gaseous BMe2(NSi2H6), name: (disilylamino)dimethylborane | G0W0@ωB97X-D3(BJ)//ωB97X-D3(BJ) | binding energy of occupied level 1, counted from the highest, with levels of like energy grouped: 10.4 eV | binding energy of occupied level 2, counted from the highest, with levels of like energy grouped: 11.0 eV | binding energy of occupied level 3, counted from the highest, with levels of like energy grouped: 12.0 eV | binding energy of occupied level 4, counted from the highest, with levels of like energy grouped: 12.2 eV | binding energy of occupied level 5, counted from the highest, with levels of like energy grouped: 12.6 eV | binding energy of occupied level 6, counted from the highest, with levels of like energy grouped: 12.9 eV
gaseous InHMeCl, name: chlorohydrido(methyl)indium | G0W0@ωB97X-D3(BJ)//ωB97X-D3(BJ) | binding energy of occupied level 1, counted from the highest, with levels of like energy grouped: 10.3 eV
gaseous AuCl(PMe3), name: chloro(trimethylphosphine)gold | G0W0@ωB97X-D3(BJ)//ωB97X-D3(BJ) (remark: not checked against measurements) | binding energy of occupied level 1, counted from the highest, with levels of like energy grouped: 9.2 eV | binding energy of occupied level 2, counted from the highest, with levels of like energy grouped: 9.6 eV | binding energy of occupied level 3, counted from the highest, with levels of like energy grouped: 10.3 eV | binding energy of occupied level 4, counted from the highest, with levels of like energy grouped: 10.8 eV | binding energy of occupied level 5, counted from the highest, with levels of like energy grouped: 11.6 eV | binding energy of occupied level 6, counted from the highest, with levels of like energy grouped: 13.2 eV
gaseous HNMe2, name: dimethylamine | G0W0@ωB97X-D3(BJ)//ωB97X-D3(BJ) | binding energy of occupied level 1, counted from the highest, with levels of like energy grouped: 9.1 eV | binding energy of occupied level 2, counted from the highest, with levels of like energy grouped: 13.2 eV | binding energy of occupied level 3, counted from the highest, with levels of like energy grouped: 13.3 eV | binding energy of occupied level 4, counted from the highest, with levels of like energy grouped: 14.0 eV | binding energy of occupied level 5, counted from the highest, with levels of like energy grouped: 15.2 eV | binding energy of occupied level 6, counted from the highest, with levels of like energy grouped: 15.6 eV
gaseous Ti(SMe)4, name: tetrakis(methanethiolato)titanium | G0W0@ωB97X-D3(BJ)//ωB97X-D3(BJ) (remark: not checked against measurements) | binding energy of occupied level 1, counted from the highest, with levels of like energy grouped: 8.9 eV | binding energy of occupied level 2, counted from the highest, with levels of like energy grouped: 9.4 eV | binding energy of occupied level 3, counted from the highest, with levels of like energy grouped: 10.0 eV | binding energy of occupied level 4, counted from the highest, with levels of like energy grouped: 10.2 eV | binding energy of occupied level 5, counted from the highest, with levels of like energy grouped: 10.3 eV | binding energy of occupied level 6, counted from the highest, with levels of like energy grouped: 12.5 eV
gaseous SiHBr2I, name: dibromoiodosilane | G0W0@ωB97X-D3(BJ)//ωB97X-D3(BJ) | binding energy of occupied level 1, counted from the highest, with levels of like energy grouped: 10.3 eV | binding energy of occupied level 2, counted from the highest, with levels of like energy grouped: 11.1 eV | binding energy of occupied level 3, counted from the highest, with levels of like energy grouped: 11.6 eV | binding energy of occupied level 4, counted from the highest, with levels of like energy grouped: 13.1 eV | binding energy of occupied level 5, counted from the highest, with levels of like energy grouped: 13.6 eV | binding energy of occupied level 6, counted from the highest, with levels of like energy grouped: 14.0 eV
gaseous ReOF5, name: pentafluorooxorhenium | G0W0@ωB97X-D3(BJ)//ωB97X-D3(BJ) (remark: not checked against measurements) | binding energy of occupied level 1, counted from the highest, with levels of like energy grouped: 14.8 eV | binding energy of occupied level 2, counted from the highest, with levels of like energy grouped: 15.0 eV | binding energy of occupied level 3, counted from the highest, with levels of like energy grouped: 15.5 eV | binding energy of occupied level 4, counted from the highest, with levels of like energy grouped: 16.3 eV | binding energy of occupied level 5, counted from the highest, with levels of like energy grouped: 17.0 eV | binding energy of occupied level 6, counted from the highest, with levels of like energy grouped: 18.1 eV
gaseous In(C5Me5)Me2, name: dimethyl(pentamethylcyclopentadienyl)indium | G0W0@ωB97X-D3(BJ)//ωB97X-D3(BJ) | binding energy of occupied level 1, counted from the highest, with levels of like energy grouped: 7.3 eV
gaseous InMe2(Me-amd), name: (N,N'-dimethylacetamidinato)dimethylindium | G0W0@ωB97X-D3(BJ)//ωB97X-D3(BJ) | binding energy of occupied level 1, counted from the highest, with levels of like energy grouped: 7.8 eV
gaseous CrO2(OH)(OtBu), name: (tert-butoxo)(hydroxo)dioxochromium | G0W0@ωB97X-D3(BJ)//ωB97X-D3(BJ) (remark: not checked against measurements) | binding energy of occupied level 1, counted from the highest, with levels of like energy grouped: 10.8 eV | binding energy of occupied level 2, counted from the highest, with levels of like energy grouped: 11.1 eV | binding energy of occupied level 3, counted from the highest, with levels of like energy grouped: 11.6 eV | binding energy of occupied level 4, counted from the highest, with levels of like energy grouped: 12.2 eV | binding energy of occupied level 5, counted from the highest, with levels of like energy grouped: 12.7 eV | binding energy of occupied level 6, counted from the highest, with levels of like energy grouped: 13.0 eV
gaseous BiF3, name: bismuth trifluoride | G0W0@ωB97X-D3(BJ)//ωB97X-D3(BJ) | binding energy of occupied level 1, counted from the highest, with levels of like energy grouped: 12.9 eV
gaseous Al(nBu)Cl2, name: butyldichloroaluminium | G0W0@ωB97X-D3(BJ)//ωB97X-D3(BJ) | binding energy of occupied level 1, counted from the highest, with levels of like energy grouped: 10.5 eV
gaseous Cu(NEt2), name: (diethylamido)copper | G0W0@ωB97X-D3(BJ)//ωB97X-D3(BJ) (remark: not checked against measurements) | binding energy of occupied level 1, counted from the highest, with levels of like energy grouped: 6.9 eV | binding energy of occupied level 2, counted from the highest, with levels of like energy grouped: 8.7 eV | binding energy of occupied level 3, counted from the highest, with levels of like energy grouped: 10.0 eV | binding energy of occupied level 4, counted from the highest, with levels of like energy grouped: 10.2 eV | binding energy of occupied level 5, counted from the highest, with levels of like energy grouped: 11.0 eV | binding energy of occupied level 6, counted from the highest, with levels of like energy grouped: 11.6 eV
gaseous NiCl2(AsH3), name: (arsine)dichloronickel | G0W0@ωB97X-D3(BJ)//ωB97X-D3(BJ) (remark: not checked against measurements) | binding energy of occupied level 1, counted from the highest, with levels of like energy grouped: 9.9 eV | binding energy of occupied level 2, counted from the highest, with levels of like energy grouped: 10.3 eV | binding energy of occupied level 3, counted from the highest, with levels of like energy grouped: 10.7 eV | binding energy of occupied level 4, counted from the highest, with levels of like energy grouped: 10.9 eV | binding energy of occupied level 5, counted from the highest, with levels of like energy grouped: 11.1 eV | binding energy of occupied level 6, counted from the highest, with levels of like energy grouped: 11.1 eV
gaseous AlOCl2, name: dichlorooxoaluminium | G0W0@ωB97X-D3(BJ)//ωB97X-D3(BJ) (remark: not checked against measurements) | binding energy of occupied level 1, counted from the highest, with levels of like energy grouped: 12.5 eV | binding energy of occupied level 2, counted from the highest, with levels of like energy grouped: 12.7 eV | binding energy of occupied level 3, counted from the highest, with levels of like energy grouped: 12.9 eV | binding energy of occupied level 4, counted from the highest, with levels of like energy grouped: 13.0 eV | binding energy of occupied level 5, counted from the highest, with levels of like energy grouped: 13.0 eV | binding energy of occupied level 6, counted from the highest, with levels of like energy grouped: 13.4 eV
gaseous FeI(CO), name: carbonyliodoiron | G0W0@ωB97X-D3(BJ)//ωB97X-D3(BJ) (remark: not checked against measurements) | binding energy of occupied level 1, counted from the highest, with levels of like energy grouped: 8.4 eV | binding energy of occupied level 2, counted from the highest, with levels of like energy grouped: 9.0 eV | binding energy of occupied level 3, counted from the highest, with levels of like energy grouped: 9.5 eV | binding energy of occupied level 4, counted from the highest, with levels of like energy grouped: 10.1 eV | binding energy of occupied level 5, counted from the highest, with levels of like energy grouped: 10.3 eV | binding energy of occupied level 6, counted from the highest, with levels of like energy grouped: 11.0 eV
gaseous IrOF3, name: trifluorooxoiridium | G0W0@ωB97X-D3(BJ)//ωB97X-D3(BJ) (remark: not checked against measurements) | binding energy of occupied level 1, counted from the highest, with levels of like energy grouped: 11.7 eV | binding energy of occupied level 2, counted from the highest, with levels of like energy grouped: 12.1 eV | binding energy of occupied level 3, counted from the highest, with levels of like energy grouped: 14.4 eV | binding energy of occupied level 4, counted from the highest, with levels of like energy grouped: 15.0 eV | binding energy of occupied level 5, counted from the highest, with levels of like energy grouped: 15.6 eV | binding energy of occupied level 6, counted from the highest, with levels of like energy grouped: 15.8 eV
gaseous TaCpCl4, name: tetrachloro(cyclopentadienyl)tantalum | G0W0@ωB97X-D3(BJ)//ωB97X-D3(BJ) (remark: not checked against measurements) | binding energy of occupied level 1, counted from the highest, with levels of like energy grouped: 10.1 eV | binding energy of occupied level 2, counted from the highest, with levels of like energy grouped: 10.1 eV | binding energy of occupied level 3, counted from the highest, with levels of like energy grouped: 10.9 eV | binding energy of occupied level 4, counted from the highest, with levels of like energy grouped: 12.1 eV | binding energy of occupied level 5, counted from the highest, with levels of like energy grouped: 12.2 eV | binding energy of occupied level 6, counted from the highest, with levels of like energy grouped: 12.8 eV
gaseous NbI3, name: niobium triiodide | G0W0@ωB97X-D3(BJ)//ωB97X-D3(BJ) (remark: not checked against measurements) | binding energy of occupied level 1, counted from the highest, with levels of like energy grouped: 7.8 eV | binding energy of occupied level 2, counted from the highest, with levels of like energy grouped: 8.6 eV | binding energy of occupied level 3, counted from the highest, with levels of like energy grouped: 9.7 eV | binding energy of occupied level 4, counted from the highest, with levels of like energy grouped: 10.2 eV | binding energy of occupied level 5, counted from the highest, with levels of like energy grouped: 10.5 eV | binding energy of occupied level 6, counted from the highest, with levels of like energy grouped: 10.7 eV
gaseous SnH2Me2, name: dihydridodimethyltin | G0W0@ωB97X-D3(BJ)//ωB97X-D3(BJ) | binding energy of occupied level 1, counted from the highest, with levels of like energy grouped: 10.4 eV
gaseous OMCTS, name: octamethylcyclotetrasiloxane | G0W0@ωB97X-D3(BJ)//ωB97X-D3(BJ) | binding energy of occupied level 1, counted from the highest, with levels of like energy grouped: 10.3 eV | binding energy of occupied level 2, counted from the highest, with levels of like energy grouped: 11.0 eV | binding energy of occupied level 3, counted from the highest, with levels of like energy grouped: 11.3 eV | binding energy of occupied level 4, counted from the highest, with levels of like energy grouped: 11.8 eV | binding energy of occupied level 5, counted from the highest, with levels of like energy grouped: 12.0 eV | binding energy of occupied level 6, counted from the highest, with levels of like energy grouped: 12.1 eV
gaseous MoClBr, name: bromochloromolybdenum | G0W0@ωB97X-D3(BJ)//ωB97X-D3(BJ) (remark: not checked against measurements) | binding energy of occupied level 1, counted from the highest, with levels of like energy grouped: 8.7 eV | binding energy of occupied level 2, counted from the highest, with levels of like energy grouped: 9.1 eV | binding energy of occupied level 3, counted from the highest, with levels of like energy grouped: 9.8 eV | binding energy of occupied level 4, counted from the highest, with levels of like energy grouped: 10.9 eV | binding energy of occupied level 5, counted from the highest, with levels of like energy grouped: 11.2 eV | binding energy of occupied level 6, counted from the highest, with levels of like energy grouped: 11.5 eV
gaseous LaCl2(NHtBu), name: (tert-butylamido)dichlorolanthanum | G0W0@ωB97X-D3(BJ)//ωB97X-D3(BJ) (remark: not checked against measurements) | binding energy of occupied level 1, counted from the highest, with levels of like energy grouped: 8.8 eV | binding energy of occupied level 2, counted from the highest, with levels of like energy grouped: 10.5 eV | binding energy of occupied level 3, counted from the highest, with levels of like energy grouped: 10.8 eV | binding energy of occupied level 4, counted from the highest, with levels of like energy grouped: 11.1 eV | binding energy of occupied level 5, counted from the highest, with levels of like energy grouped: 11.2 eV | binding energy of occupied level 6, counted from the highest, with levels of like energy grouped: 11.3 eV
gaseous Zr(NMe2)(OH), name: (dimethylamido)(hydroxo)zirconium | G0W0@ωB97X-D3(BJ)//ωB97X-D3(BJ) (remark: not checked against measurements; a ground state's spin is unsure; spin-contaminated) | binding energy of occupied level 1, counted from the highest, with levels of like energy grouped: 5.8 eV | binding energy of occupied level 2, counted from the highest, with levels of like energy grouped: 6.0 eV | binding energy of occupied level 3, counted from the highest, with levels of like energy grouped: 8.8 eV | binding energy of occupied level 4, counted from the highest, with levels of like energy grouped: 11.2 eV | binding energy of occupied level 5, counted from the highest, with levels of like energy grouped: 11.9 eV | binding energy of occupied level 6, counted from the highest, with levels of like energy grouped: 12.1 eV
gaseous XeF3, name: xenon trifluoride | G0W0@ωB97X-D3(BJ)//ωB97X-D3(BJ) (remark: not checked against measurements) | binding energy of occupied level 1, counted from the highest, with levels of like energy grouped: 12.5 eV | binding energy of occupied level 2, counted from the highest, with levels of like energy grouped: 13.1 eV | binding energy of occupied level 3, counted from the highest, with levels of like energy grouped: 13.4 eV | binding energy of occupied level 4, counted from the highest, with levels of like energy grouped: 14.1 eV | binding energy of occupied level 5, counted from the highest, with levels of like energy grouped: 14.6 eV | binding energy of occupied level 6, counted from the highest, with levels of like energy grouped: 15.2 eV
gaseous Si(O)H, name: hydridooxosilicon | G0W0@ωB97X-D3(BJ)//ωB97X-D3(BJ) (remark: not checked against measurements) | binding energy of occupied level 1, counted from the highest, with levels of like energy grouped: 9.9 eV | binding energy of occupied level 2, counted from the highest, with levels of like energy grouped: 11.5 eV | binding energy of occupied level 3, counted from the highest, with levels of like energy grouped: 12.0 eV | binding energy of occupied level 4, counted from the highest, with levels of like energy grouped: 12.3 eV | binding energy of occupied level 5, counted from the highest, with levels of like energy grouped: 12.9 eV | binding energy of occupied level 6, counted from the highest, with levels of like energy grouped: 13.7 eV
gaseous GaMe2(iPr-amd), name: (N,N'-diisopropylacetamidinato)dimethylgallium | G0W0@ωB97X-D3(BJ)//ωB97X-D3(BJ) | binding energy of occupied level 1, counted from the highest, with levels of like energy grouped: 7.8 eV
gaseous Ge(OH)2, name: dihydroxogermanium | G0W0@ωB97X-D3(BJ)//ωB97X-D3(BJ) | binding energy of occupied level 1, counted from the highest, with levels of like energy grouped: 10.3 eV | binding energy of occupied level 2, counted from the highest, with levels of like energy grouped: 11.7 eV | binding energy of occupied level 3, counted from the highest, with levels of like energy grouped: 12.7 eV | binding energy of occupied level 4, counted from the highest, with levels of like energy grouped: 12.8 eV | binding energy of occupied level 5, counted from the highest, with levels of like energy grouped: 14.2 eV | binding energy of occupied level 6, counted from the highest, with levels of like energy grouped: 16.9 eV
gaseous TiCpF, name: (cyclopentadienyl)fluorotitanium | G0W0@ωB97X-D3(BJ)//ωB97X-D3(BJ) (remark: not checked against measurements) | binding energy of occupied level 1, counted from the highest, with levels of like energy grouped: 6.6 eV | binding energy of occupied level 2, counted from the highest, with levels of like energy grouped: 7.8 eV | binding energy of occupied level 3, counted from the highest, with levels of like energy grouped: 9.5 eV | binding energy of occupied level 4, counted from the highest, with levels of like energy grouped: 13.3 eV | binding energy of occupied level 5, counted from the highest, with levels of like energy grouped: 13.6 eV | binding energy of occupied level 6, counted from the highest, with levels of like energy grouped: 14.1 eV
gaseous AlCl2(OSiH3), name: dichloro(siloxo)aluminium | G0W0@ωB97X-D3(BJ)//ωB97X-D3(BJ) | binding energy of occupied level 1, counted from the highest, with levels of like energy grouped: 11.9 eV
gaseous RhCp(py), name: (cyclopentadienyl)(pyridine)rhodium | G0W0@ωB97X-D3(BJ)//ωB97X-D3(BJ) (remark: not checked against measurements) | binding energy of occupied level 1, counted from the highest, with levels of like energy grouped: 7.3 eV | binding energy of occupied level 2, counted from the highest, with levels of like energy grouped: 8.6 eV | binding energy of occupied level 3, counted from the highest, with levels of like energy grouped: 8.6 eV | binding energy of occupied level 4, counted from the highest, with levels of like energy grouped: 8.6 eV | binding energy of occupied level 5, counted from the highest, with levels of like energy grouped: 8.9 eV | binding energy of occupied level 6, counted from the highest, with levels of like energy grouped: 9.8 eV
gaseous AsHF2, name: difluoroarsine | G0W0@ωB97X-D3(BJ)//ωB97X-D3(BJ) | binding energy of occupied level 1, counted from the highest, with levels of like energy grouped: 11.4 eV | binding energy of occupied level 2, counted from the highest, with levels of like energy grouped: 14.6 eV | binding energy of occupied level 3, counted from the highest, with levels of like energy grouped: 14.9 eV | binding energy of occupied level 4, counted from the highest, with levels of like energy grouped: 15.4 eV | binding energy of occupied level 5, counted from the highest, with levels of like energy grouped: 16.2 eV | binding energy of occupied level 6, counted from the highest, with levels of like energy grouped: 16.8 eV